[SevenNet-l3i5 (machine-learned potential)] hexagonal Hf₃Zr₃FeBi₂ (space group P6̄2m, #189): B_0 = 112 GPa
[MACE-MPA-0 (machine-learned potential)] trigonal Sn₃Pb₃Se₅Te (space group P3m1, #156): B_0 = 42 GPa
[N12] rhombohedral Zn₃N₂ (zinc nitride) (space group R3̄c, #167): B_0 = 149 GPa
[PET-OMAD-S (machine-learned potential)] VGe2 (space group I4/mmm): B_0 = 139 GPa
[PET-OMat-S (machine-learned potential)] LaRu12 (space group I4/mmm): B_0 = 169 GPa
[GGA-PBEsol] rhombohedral VPd₂Au (space group R3̄m, #166): B_0 = 195 GPa
[GGA-PBEsol] tetragonal Fe₂Pd₉Bi (space group I4/mmm, #139), I4/mmm-type order, 67% pairs of dissimilar atoms (remark: not the ground state): B_0 = 182 GPa
[PET-OMat-S (machine-learned potential)] orthorhombic NbMnFe (space group Imma, #74): B_0 = 170 GPa
[PET-OMAD-S (machine-learned potential)] tetragonal Ir₂HgGa (space group P4₂/mmc, #131): B_0 = 208 GPa
[GGA-PBEsol] cubic MnFeRhGe (space group F4̄3m, #216): B_0 = 230 GPa
[r²SCAN] tetragonal Sc₂FeAl₄Ga₂ (space group I4/mmm, #139): B_0 = 95 GPa
[SevenNet-l3i5 (machine-learned potential)] rhombohedral ordered Mg₀.₂₅Cd₀.₇₅S₀.₅Se₀.₅ (space group R3̄m, #166): B_0 = 68 GPa
[PET-OMat-S (machine-learned potential)] rhombohedral ordered Hg₀.₂₅Cd₀.₇₅S (space group R3m, #160): B_0 = 52 GPa
[PET-OMat-S+D3(BJ) (machine-learned potential)] orthorhombic ordered ZnS₀.₂Te₀.₈ (space group Imm2, #44): B_0 = 53 GPa
[PET-MAD-S 1.6 (machine-learned potential)] orthorhombic Pt₁₀PbSi (space group Pmmm, #47): B_0 = 198 GPa
[PET-MAD-S 1.6 (machine-learned potential)] orthorhombic LuZr₄In (space group Cmmm, #65): B_0 = 71 GPa
[HSE] Hg2Cd5S7 (space group I-4m2): B_0 = 59 GPa
[r²SCAN] orthorhombic Sc₃CP (space group Cmcm, #63): B_0 = 113 GPa
[PET-MAD-S 1.6 (machine-learned potential)] BaLa3Te4 (space group Cmmm): B_0 = 48 GPa
[GGA-PBEsol] Ta2Co (space group I4/mcm): B_0 = 240 GPa
[PET-MAD-S 1.6 (machine-learned potential)] hexagonal Nb₄GaC₃ (space group P6₃/mmc, #194): B_0 = 198 GPa
[HSE] rhombohedral CdInPS (space group R3m, #160): B_0 = 65 GPa
[r²SCAN] rhombohedral ScOF (scandium oxyfluoride) (space group R3̄m, #166): B_0 = 166 GPa
[r²SCAN] tetragonal YGeTaO₆ (space group P4₂nm, #102): B_0 = 213 GPa